Computed values

| formula | symmetry | method | result |
|---|---|---|---|
| Fe₅Co₄Si₃ | No. 44 | DFT (PBEsol) | average bond length from Co to its 8 closest atoms 2.402 angstrom |
| Co₂Cu₃NiAl₆ | No. 6 | r2SCAN meta-GGA | average bond length from Co to its 8 closest atoms 2.463 angstrom; average bond length from Cu to its 8 closest atoms 2.537 angstrom |
| Ir₂Pd₂CoNi₃Si₄ | No. 42 | r2SCAN meta-GGA | average bond length from Co to its 8 closest atoms 2.362 angstrom |
| Co₃Cu₂NiAl₆ | No. 6 | r2SCAN meta-GGA | average bond length from Co to its 8 closest atoms 2.470 angstrom; average bond length from Cu to its 8 closest atoms 2.515 angstrom |
| TiWCo₄Ru₂Al₄ | No. 25 | r2SCAN meta-GGA | average bond length from Co to its 8 closest atoms 2.539 angstrom |
| Fe₂Co₇Si₃ | No. 71 | DFT (PBEsol) | average bond length from Co to its 8 closest atoms 2.400 angstrom |
| Co₃NiAg₂Sb₈ | No. 8 | DFT (PBEsol) | average bond length from Co to its 8 closest atoms 2.658 angstrom; average bond length from Ni to its 8 closest atoms 2.678 angstrom |
| Mn₃CoIr₂Si₆ | No. 12 | r2SCAN meta-GGA | average bond length from Co to its 8 closest atoms 2.413 angstrom; average bond length from Ir to its 8 closest atoms 2.476 angstrom |